Calculated properties

NiSnAs (space group P21/c) by r2SCAN -> average QTAIM charge of Ni -0.21 e, average QTAIM charge of Sn 0.57 e, average QTAIM charge of As -0.36 e